DFT results

r²SCAN+rVV10 run on C₆H₄F₂ [P2₁/c] finished: E_hull = 253 meV/atom, cohesive energy of the solid = 5.14 eV/atom, ρ = 1.60 g/cc